Calculated properties

When an Y substitutional on Ti (Y(Ti)) in triclinic TiGeSe₆ (P-1, No. 2) (sublattice concentration 1/4) is calculated with r²SCAN+D3(BJ), the unit-cell parameter a is 3.653 angstrom, the b lattice parameter is 6.964 angstrom, the c-axis lattice parameter is 16.23 angstrom, the average nearest-neighbor distance at the 8-coordinate dopant site is 2.851 angstrom and the atomic volume change ΔΩ/Ω0 is 4.060 %.
When tetragonal Hg₃ZnTe₄ (I-42m, No. 121) is calculated with Stillinger-Weber (force field), the incompressibility is 45 GPa.
When a neutral Sn-site vacancy (V(Sn)) in trigonal SrSn₂Se₃ (P-3m1, No. 164) (cell size N_atoms = 24) is calculated with r²SCAN, the mean radial shift ⟨Δr⟩ of the defect's first neighbours (negative if inward) is 0.234 angstrom and the greatest distance moved by any host atom is 0.322 angstrom.
When a Br substitutional on S (Br(S)) (site 6 of 7) in monoclinic Ag₄CdGe₂S₇ (Cc, No. 9) (sublattice concentration 1/14) is calculated with LDA (remark: doubtful: the moment doesn't fit the electron count, so bands are partly filled on this k-mesh), the total magnetization of the cell is 0.889 μ_B and the largest atomic spin magnetic moment is 0.185 μ_B.